Calculated properties

Formula, Case, Functional, Remark, E_surf [J m-2]
N-melilite (Y2Si3N4O3), "(100) surface plane, 3.8 Å thick film", PBEsol, doubtful: it includes the strain energy of another functional's geometry, 1.8